Computed values

Compound	Symmetry	System	Theory	Remark	Result
orthorhombic ordered Ba0.8Sr0.2S	Immm	evaluated at temperature T = 300 K	r²SCAN+rVV10	-	frequency below which heat is carried (50%) 36 cm-1; frequency below which heat is carried (90%) 92 cm-1
monoclinic Rb5SiO5H	C2/m	holes in the valence band	r²SCAN with spin–orbit coupling	The holes are so heavy that they may hop rather than move in bands, which the calculation assumes	highest power factor over relaxation time (300 K) 4.0 ×10¹⁰ W/(m K² s); highest power factor over relaxation time (600 K) 3.5 ×10¹⁰ W/(m K² s); highest power factor over relaxation time (900 K) 2.8 ×10¹⁰ W/(m K² s)